Simulation summary

Sr3SiI2 (space group Immm) by r2SCAN+rVV10 → net magnetization 0.00 μ_B/atom
hexagonal KPd3Si2 (space group P6/mmm) by r²SCAN → theoretical bandgap energy 0.00 eV
orthorhombic LuCo3O6 (space group Cmcm) by r²SCAN → net magnetization 0.00 μ_B/atom
g-carbon nitride (space group P-6m2) by an optimally tuned hybrid → theoretical bandgap energy 3.68 eV
tetragonal KPb2Ta3O10 (space group P4/mmm) by r²SCAN → calculated density 8.12 g/cm^3, energy relative to competing phases 60 meV/atom, cohesive energy (E_coh) 6.27 eV atom⁻¹
orthorhombic CaZnNI (space group Pmma) by r²SCAN → theoretical bandgap energy 2.74 eV
Sr2Ru2Rh3B4 (space group Fmmm) by r2SCAN with the coupling to phonons → r2SCAN Sommerfeld coefficient 17.21 mJ/(mol K²)
RbGeCl3 (space group R3c) by r2SCAN, of the electrons alone, at long wavelengths → optical birefringence 0.091, refractive index n 1.823
trigonal CsRbNa2(O2)2 (space group P-3m1) by r²SCAN → calculated density 3.87 g/cm^3, energy relative to competing phases 31 meV/atom, cohesive energy (E_coh) 3.00 eV atom⁻¹
Na3MoO3N (space group Cm) by r2SCAN+rVV10 → net magnetization 0.00 μ_B/atom
tetragonal barium trisulfide (space group P-42_1m) by r2SCAN, of the electrons alone, at long wavelengths → optical birefringence 0.151, refractive index n 2.369
rhombohedral PmErIn2Te4 (space group R-3m) by r²SCAN → calculated density 6.35 g/cm^3, energy relative to competing phases 24 meV/atom, D(E_F) 0.02 per eV per atom
triclinic Na3LiTi2O6 (space group P1) by HSE → static dielectric constant ε_0 10.8
hexagonal TaSeI (space group P6_3mc) by r2SCAN+rVV10 → theoretical bandgap energy 0.58 eV
tetragonal lithium zinc phosphide (space group P4/nmm) by r²SCAN → calculated density 3.54 g/cm^3, cohesive energy (E_coh) 2.74 eV atom⁻¹
YNi2Si2 (space group I4/mmm) by GGA-PBEsol → intrinsic resistivity at 300 K 16.3 micro-ohm cm